| formula | system | method | shortest bond length from Co to the ligand's ring N [Å] | longest bond length from Co to the ligand's ring N [Å] | shortest bond length from Co to water [Å] | longest bond length from Co to water [Å] |
|---|---|---|---|---|---|---|
| aqueous [Co(C6H5N3)2(H2O)4]²⁺ | octahedral, quartet, ligand bound by 2 ring N, protonated at ring N ×2; ligand, in any protonation state: benzotriazole | B3LYP-D4/C-PCM with no outer waters | 2.101 | 2.110 | 2.129 | 2.158 |